With rev-vdW-DF2, we obtain for ZrNiCuAl (space group No. 216) a formation energy of -0.5 eV/atom.